Calculated properties

[DFT (LDA)] orthorhombic AgAl8CuNi6 (space group Cmmm, no. 65) (remark: doubtful: it includes the strain energy of another functional's geometry): energy of mixing from Ni3AgAl4 and Ni3CuAl4 in the Cmmm structure = 7.106 meV/atom